Simulation summary

amorphous La88Si12 oxynitride with 18% N | r2SCAN+rVV10 (remark: a learned potential made the glass; this method failed its lab check; its conductivities tend to be low) | Allen–Feldman thermal conductivity κAF at room temperature: 0.689 W/(m·K) | heat diffusivity at room temperature: 0.343 mm²/s
amorphous Se₀.₅₉Ge₀.₄₁ | r2SCAN+rVV10 (remark: a learned potential made the glass; this method failed its lab check; its conductivities tend to be low) | Allen–Feldman thermal conductivity κAF at room temperature: 0.174 W/(m·K) | heat diffusivity at room temperature: 0.125 mm²/s
amorphous Si63Al15Sr12Li10 oxide | r2SCAN+rVV10 (remark: a learned potential made the glass; this method failed its lab check; its conductivities tend to be low) | Allen–Feldman thermal conductivity κAF at room temperature: 0.811 W/(m·K) | heat diffusivity at room temperature: 0.444 mm²/s
amorphous Ge₀.₃₉Te₀.₃₂As₀.₂₉ | r2SCAN+rVV10 (remark: a learned potential made the glass; this method failed its lab check; its conductivities tend to be low) | Allen–Feldman thermal conductivity κAF at room temperature: 0.173 W/(m·K) | heat diffusivity at room temperature: 0.124 mm²/s
amorphous La₀.₅₉Si₀.₄₁O₁.₇₁ | r2SCAN+rVV10 (remark: a learned potential made the glass; this method failed its lab check; its conductivities tend to be low) | Allen–Feldman thermal conductivity κAF at room temperature: 0.631 W/(m·K) | heat diffusivity at room temperature: 0.306 mm²/s
amorphous Sn₀.₅₆Al₀.₃₉In₀.₀₅O₁.₇₈ | r2SCAN+rVV10 (remark: a learned potential made the glass; this method failed its lab check; its conductivities tend to be low) | Allen–Feldman thermal conductivity κAF at room temperature: 0.869 W/(m·K) | heat diffusivity at room temperature: 0.348 mm²/s
amorphous Te₀.₅₆Ge₀.₃₁Se₀.₁₃ | r2SCAN+rVV10 (remark: a learned potential made the glass; this method failed its lab check; its conductivities tend to be low) | Allen–Feldman thermal conductivity κAF at room temperature: 0.135 W/(m·K) | heat diffusivity at room temperature: 0.112 mm²/s
amorphous Bi₀.₄₁La₀.₃W₀.₁₉Te₀.₁O₁.₈₄ | r2SCAN+rVV10 (remark: a learned potential made the glass; this method failed its lab check; its conductivities tend to be low) | Allen–Feldman thermal conductivity κAF at room temperature: 0.451 W/(m·K) | heat diffusivity at room temperature: 0.233 mm²/s
amorphous Sn65Zn25Ga10 oxide | r2SCAN+rVV10 (remark: a learned potential made the glass; this method failed its lab check; its conductivities tend to be low) | Allen–Feldman thermal conductivity κAF at room temperature: 0.825 W/(m·K) | heat diffusivity at room temperature: 0.325 mm²/s
amorphous Zn₀.₄₂Ge₀.₂₅In₀.₁₇Al₀.₁₆O₁.₄₂ | r2SCAN+rVV10 (remark: a learned potential made the glass; this method failed its lab check; its conductivities tend to be low) | Allen–Feldman thermal conductivity κAF at room temperature: 0.725 W/(m·K) | heat diffusivity at room temperature: 0.290 mm²/s
amorphous SnZnOx (Sn:Zn = 51:49) | r2SCAN+rVV10 (remark: a learned potential made the glass; this method failed its lab check; its conductivities tend to be low) | Allen–Feldman thermal conductivity κAF at room temperature: 0.815 W/(m·K) | heat diffusivity at room temperature: 0.315 mm²/s
amorphous SiCNH (atomic ratio Si:C:N:H = 21:45:26:8, mass density 2.887 g cm⁻³) | r2SCAN+rVV10 (remark: a learned potential made the glass; the alloy has partly unmixed; this method failed its lab check; its conductivities tend to be low) | Allen–Feldman thermal conductivity κAF at room temperature: 1.47 W/(m·K) | heat diffusivity at room temperature: 0.707 mm²/s
amorphous Se₀.₅₄S₀.₃₁Ge₀.₀₈P₀.₀₇ | r2SCAN+rVV10 (remark: a learned potential made the glass; this method failed its lab check; its conductivities tend to be low) | Allen–Feldman thermal conductivity κAF at room temperature: 0.126 W/(m·K) | heat diffusivity at room temperature: 0.0987 mm²/s
amorphous Se₀.₅₅As₀.₂₈Ge₀.₁₇ | r2SCAN+rVV10 (remark: a learned potential made the glass; this method failed its lab check; its conductivities tend to be low) | Allen–Feldman thermal conductivity κAF at room temperature: 0.144 W/(m·K) | heat diffusivity at room temperature: 0.108 mm²/s
amorphous Nb₀.₇₈La₀.₀₈Ta₀.₀₈Si₀.₀₆Ox | r2SCAN+rVV10 (remark: a learned potential made the glass; this method failed its lab check; its conductivities tend to be low) | Allen–Feldman thermal conductivity κAF at room temperature: 0.706 W/(m·K) | heat diffusivity at room temperature: 0.343 mm²/s
amorphous Te₀.₇₂In₀.₁₆P₀.₁₂ | r2SCAN+rVV10 (remark: a learned potential made the glass; this method failed its lab check; its conductivities tend to be low) | Allen–Feldman thermal conductivity κAF at room temperature: 0.130 W/(m·K) | heat diffusivity at room temperature: 0.112 mm²/s
amorphous Ta₀.₉₁Hf₀.₀₉Ox | r2SCAN+rVV10 (remark: a learned potential made the glass; this method failed its lab check; its conductivities tend to be low) | Allen–Feldman thermal conductivity κAF at room temperature: 0.682 W/(m·K) | heat diffusivity at room temperature: 0.305 mm²/s
amorphous Te₀.₅₅Sb₀.₃₄In₀.₁₁ | r2SCAN+rVV10 (remark: a learned potential made the glass; this method failed its lab check; its conductivities tend to be low) | Allen–Feldman thermal conductivity κAF at room temperature: 0.159 W/(m·K) | heat diffusivity at room temperature: 0.137 mm²/s
amorphous Te₀.₈₃Si₀.₁₇ | r2SCAN+rVV10 (remark: a learned potential made the glass; this method failed its lab check; its conductivities tend to be low) | Allen–Feldman thermal conductivity κAF at room temperature: 0.116 W/(m·K) | heat diffusivity at room temperature: 0.107 mm²/s
amorphous Ga₀.₆₃Zn₀.₃₂Mg₀.₀₅O₁.₃₂ | r2SCAN+rVV10 (remark: a learned potential made the glass; this method failed its lab check; its conductivities tend to be low) | Allen–Feldman thermal conductivity κAF at room temperature: 0.822 W/(m·K) | heat diffusivity at room temperature: 0.319 mm²/s
amorphous Si₀.₇₅Zr₀.₂₅Ox | r2SCAN+rVV10 (remark: a learned potential made the glass; this method failed its lab check; its conductivities tend to be low) | Allen–Feldman thermal conductivity κAF at room temperature: 0.737 W/(m·K) | heat diffusivity at room temperature: 0.416 mm²/s
amorphous Al62Y15Zr13La10 oxide | r2SCAN+rVV10 (remark: a learned potential made the glass; this method failed its lab check; its conductivities tend to be low) | Allen–Feldman thermal conductivity κAF at room temperature: 0.976 W/(m·K) | heat diffusivity at room temperature: 0.426 mm²/s
amorphous Hf₀.₉₂Al₀.₀₈Ox | r2SCAN+rVV10 (remark: a learned potential made the glass; this method failed its lab check; its conductivities tend to be low) | Allen–Feldman thermal conductivity κAF at room temperature: 0.835 W/(m·K) | heat diffusivity at room temperature: 0.327 mm²/s
amorphous Se₀.₅₆Sb₀.₂₅Ge₀.₁₉ | r2SCAN+rVV10 (remark: a learned potential made the glass; this method failed its lab check; its conductivities tend to be low) | Allen–Feldman thermal conductivity κAF at room temperature: 0.160 W/(m·K) | heat diffusivity at room temperature: 0.120 mm²/s